Computed values

1. NaGeSb (space group P3m1): PBE0 volume 28 Å³ per atom
2. ordered In0.5Al0.5P (space group R3m), (11-20) biaxial strain, ε = +2%: r²SCAN energy relative to the unstrained cell 9.036 meV/atom, mean in-plane stress, positive in tension 3.084 GPa
3. HfAu2 (space group P6/mmm): r²SCAN density 17.35 g/cm³, mean distance to the nearest neighbour 2.764 Å, lattice constant a 4.679 Å, lattice constant c 2.890 Å, mean distance from the Au site to its 3 nearest neighbours 2.701 Å
4. titanite-type CaGe2O5 (space group C2/c), uniaxial strain ∥ [010]: -3%: HSE theoretical smallest direct gap 4.809 eV
5. tetragonal YNbO4 (space group I41/a): DFT-LDA (remark: doubtful: it includes the strain energy of another functional's geometry) formation energy -3.5 eV per atom
6. Ta2AuAl (space group I4/mmm): DFT-LDA lowest optical phonon at the zone centre (negative if imaginary) 103.4 cm⁻¹
7. ZnS (space group P63mc): sX-LDA theoretical band gap 3.1 eV; vs observed: ZnS (phase not stated): band gap = 3.68 eV (300 K)
8. Y3SbBi2 (space group P-3m1): r²SCAN formation energy -1.2 eV per atom
9. MgRh2Al (space group P4/mmm): HISS (remark: without LO-TO splitting) highest zone-center phonon 378 cm⁻¹
10. Sr2CuZnO4 (space group P4/mmm), (001) biaxial strain, ε = -1%: CHGNet 0.3.0 (machine-learned potential) lowest optical phonon at the zone centre (negative if imaginary) 63.52 cm⁻¹
11. ordered Sc0.5In0.25Al0.25N (space group P3m1), lattice fixed to that of Sc2GaAlN4: GGA-PBEsol (remark: without LO-TO splitting) highest zone-center phonon 793 cm⁻¹
12. ordered In0.5Al0.5P0.25Sb0.75 (space group Pmm2): DD-PBE0+SOC theoretical band gap 0.6 eV
13. LaAuZn (space group P-6m2): PET-OMat-S (machine-learned potential) formation energy -0.7 eV per atom
14. CsRbSn2O3 (space group R-3m), external pressure of 1.5 GPa: DFT-LDA theoretical band gap 0.6 eV
15. Li2PtH6 (space group Fm-3m), (001) biaxial strain, ε = +1.2%: optB88-vdW energy relative to the unstrained cell 0.536 meV/atom, mean in-plane stress, positive in tension 0.839 GPa
16. ordered MoS0.5SeTe0.5 (space group P3m1): DFT-LDA (remark: without LO-TO splitting) highest zone-center phonon 370 cm⁻¹
17. AsS2 (space group C2/m): rVV10 lowest optical phonon at the zone centre (negative if imaginary) -114.7 cm⁻¹
18. Sc4TiVNi6 (space group C2/m), at 5 GPa: r²SCAN (remark: without LO-TO splitting) highest zone-center phonon 294 cm⁻¹
19. NbMoN (space group P31m): vdW-DF-cx (remark: doubtful: it includes the strain energy of another functional's geometry) formation energy -0.9 eV per atom
20. AlB3N4 (space group P-43m): TM volume 7 Å³ per atom
21. ordered Ba0.25Sr0.75ZnO2 (space group Pm): r²SCAN (remark: doubtful) hole mass (harmonic mean over directions) 1.742 m_e
22. LiCuSc2S4 (space group I-42m): HSE12 bulk modulus 53 GPa
23. CaZn4 (space group I4/mmm), lattice fixed to that of CaAl4: HSE theoretical band gap 0.0 eV
24. ordered In0.5Ga0.5F3 (space group R-3): SCAN (remark: doubtful: it includes the strain energy of another functional's geometry) formation energy -2.8 eV per atom
25. WIn2AsO8 (space group Cmmm): TPSS (remark: doubtful: it includes the strain energy of another functional's geometry) formation energy -1.6 eV per atom
26. Tl2PbBr2I2 (space group C2/m): PET-MAD-S 1.6 (machine-learned potential) formation energy -1.0 eV per atom
27. Sc5GaN6 (space group Cm): GGA-PBEsol bulk modulus 152 GPa
28. VMnGa2 (space group F-43m), lattice fixed to that of VMnAl2: DFT-LDA largest spin moment on one atom 0.000 μB
29. AgCdAlS3 (space group Cm): GGA-PBEsol volume 22 Å³ per atom
30. BeZn4Se2Te3 (space group Cm), external pressure of 1 GPa: r²SCAN volume 24 Å³ per atom
31. SnSi5 (space group I-4m2): GGA-PBEsol bulk modulus 82 GPa
32. TaSnPtS6 (space group Cm): r2SCAN+rVV10 (remark: without LO-TO splitting) highest zone-center phonon 346 cm⁻¹